Formula	Case	Functional	Remark	Shortest bond length Si-Ni [Å]	Longest bond length Si-Ni [Å]	Bond length Si-Si [Å]	Bond length Si-C (to the adsorbate) [Å]
clean NiSi(010) slab (Miller indices referred to the Pnma cell with b shortest)	surface Si atom (bonded to 4 Ni and Si, and to C of the adsorbate; level with the adsorbate-free surface's top heavy atom) beside intact adsorbed Ru(EtCp)2, surface coverage 0.44 nm⁻²	r²SCAN+rVV10	the thin slab distorts; the surface is metastable, as it has a lower form; partly dissociated, with a bond stretched by over 18%	2.29	2.39	2.50	1.97